{"compound": "LiH₃Si₂O₆", "space_group": "Fdd2", "method": "DD-r²SCANH", "calculated energy band gap [eV]": 9.86}
{"compound": "Ni₄Au₂Sn₇", "system": "(001)-oriented slab, about 8 Å thick (on the ordered crystal's own axes), with Pb for the outermost Sn", "method": "HSEsol", "calculated energy band gap [eV]": 0.00}
{"compound": "tetragonal pentavanadium trisilicide", "system": "(101) facet, 6.3 Å film", "experiment": "bulk V5Si3 (I4/mcm): band gap 0 eV (metallic, no gap)", "method": "HSEsol", "calculated energy band gap [eV]": 0.00}
{"compound": "RaAs₂O₆", "space_group": "P3̄1m", "system": "(101̄1) facet, 3.5 Å film", "method": "BEEF-vdW", "calculated energy band gap [eV]": 3.56}